Formula, Symmetry, Method, Result
CsAgTeS3, P21/c, MACE-MPA-0 (machine-learned potential), VRH shear modulus G 8.09 GPa; aggregate Young's modulus Y (VRH) 20.73 GPa; ν_VRH 0.281; polycrystalline longitudinal sound velocity 2.566 km/s; polycrystalline shear wave velocity 1.417 km/s; θD from the mean sound velocity 148.2 K
Ni8Ti, "I4/mmm, #139", MEAM (force field), VRH shear modulus G 72.66 GPa; aggregate Young's modulus Y (VRH) 191.7 GPa; stiffness matrix element C11 286.2 GPa; stiffness matrix element C12 90.31 GPa; stiffness matrix element C13 151.4 GPa; stiffness matrix element C33 232.2 GPa
IrSc5LuO12, "P1, #1", hybrid DFT (HSE06), VRH shear modulus G 80.65 GPa; aggregate Young's modulus Y (VRH) 209.8 GPa; largest atomic spin magnetic moment 1.438 μB; ΔH_mix relative to Sc6IrO12 (R-3) and Lu6IrO12 (R-3) 3.593 meV/atom; ν_VRH 0.300; polycrystalline longitudinal sound velocity 6.900 km/s
Zn2CaCs2Se4, "C2/m, #12", hybrid DFT (HSE06), VRH shear modulus G 15.66 GPa; aggregate Young's modulus Y (VRH) 39.00 GPa; ν_VRH 0.245; polycrystalline longitudinal sound velocity 3.181 km/s; polycrystalline shear wave velocity 1.848 km/s; θD from the mean sound velocity 195.9 K
Nb2Ag2SeS5, "Cm, #8", PET-OMAD-S (machine-learned potential), VRH shear modulus G 31.86 GPa; aggregate Young's modulus Y (VRH) 85.59 GPa; largest normal-mode wavenumber at the simulation cell's Brillouin-zone center 362.3 cm⁻¹; ΔH_mix relative to AgNbSe3 (Cmcm) and AgNbS3 (Cmcm) -0.269 meV/atom; ν_VRH 0.343; polycrystalline longitudinal sound velocity 4.772 km/s
GaCu3Cd2, "P63/mmc, #194", SevenNet-l3i5 (machine-learned potential), VRH shear modulus G 22.22 GPa; aggregate Young's modulus Y (VRH) 62.32 GPa; stiffness matrix element C11 134.9 GPa; stiffness matrix element C12 89.42 GPa; stiffness matrix element C13 88.79 GPa; stiffness matrix element C33 154.0 GPa
GaInPd9Ta, "I4/mmm, #139", MACE-MPA-0 (machine-learned potential), VRH shear modulus G 67.97 GPa; aggregate Young's modulus Y (VRH) 179.4 GPa; stiffness matrix element C11 269.6 GPa; stiffness matrix element C12 98.22 GPa; stiffness matrix element C13 134.3 GPa; stiffness matrix element C33 220.4 GPa
WCo4Al, P-3m1, EAM (force field), VRH shear modulus G 57.90 GPa; aggregate Young's modulus Y (VRH) 155.4 GPa; stiffness matrix element C11 264.5 GPa; stiffness matrix element C12 127.8 GPa; stiffness matrix element C13 110.5 GPa; stiffness matrix element C33 248.8 GPa
Sn2Nb2ZrHf, "Fmm2, #42", PET-OMat-S (machine-learned potential), VRH shear modulus G 37.69 GPa; aggregate Young's modulus Y (VRH) 102.6 GPa; stiffness matrix element C11 141.6 GPa; stiffness matrix element C12 123.3 GPa; stiffness matrix element C13 89.05 GPa; stiffness matrix element C33 229.6 GPa
Sn2SrCs2Se4, "C2/m, #12", PET-MAD-S 1.6 (machine-learned potential), VRH shear modulus G 9.31 GPa; aggregate Young's modulus Y (VRH) 24.20 GPa; ν_VRH 0.299; polycrystalline longitudinal sound velocity 2.625 km/s; polycrystalline shear wave velocity 1.405 km/s; θD from the mean sound velocity 142.2 K
RbSe, "P-62m, #189", DFT (PBEsol), VRH shear modulus G 7.53 GPa; aggregate Young's modulus Y (VRH) 19.36 GPa; stiffness matrix element C11 30.02 GPa; stiffness matrix element C12 15.67 GPa; stiffness matrix element C13 9.86 GPa; stiffness matrix element C33 15.56 GPa
Nb3TaP4, "Cm, #8", SevenNet-l3i5 (machine-learned potential), VRH shear modulus G 99.16 GPa; aggregate Young's modulus Y (VRH) 254.9 GPa; ν_VRH 0.286
Ga2CaBa2P4, "C2/m, #12", PET-OMat-S+D3(BJ) (machine-learned potential), VRH shear modulus G 28.75 GPa; aggregate Young's modulus Y (VRH) 72.17 GPa; largest normal-mode wavenumber at the simulation cell's Brillouin-zone center 340.6 cm⁻¹; ν_VRH 0.255; polycrystalline longitudinal sound velocity 4.469 km/s; polycrystalline shear wave velocity 2.562 km/s
Mo3Nb2Ti, "P4/mmm, #123", PET-OMat-S (machine-learned potential), VRH shear modulus G 25.04 GPa; aggregate Young's modulus Y (VRH) 71.97 GPa; stiffness matrix element C11 282.7 GPa; stiffness matrix element C12 144.7 GPa; stiffness matrix element C13 145.6 GPa; stiffness matrix element C33 277.0 GPa
Cu4Sr4Si3Ge5, "Cm, #8", PET-MAD-S 1.6 (machine-learned potential), VRH shear modulus G 38.66 GPa; aggregate Young's modulus Y (VRH) 97.47 GPa; largest normal-mode wavenumber at the simulation cell's Brillouin-zone center 347.9 cm⁻¹; ν_VRH 0.261; polycrystalline longitudinal sound velocity 4.684 km/s; polycrystalline shear wave velocity 2.665 km/s
Mo10WTi3Ta2, "Pmmm, #47", MACE-MPA-0 (machine-learned potential), VRH shear modulus G 81.33 GPa; aggregate Young's modulus Y (VRH) 219.7 GPa; largest normal-mode wavenumber at the simulation cell's Brillouin-zone center 258.6 cm⁻¹; ΔH_mix relative to TaW2Mo5 (P42/mmc) and TaTi2Mo5 (P42/mmc) -22.94 meV/atom; ν_VRH 0.351; polycrystalline longitudinal sound velocity 5.777 km/s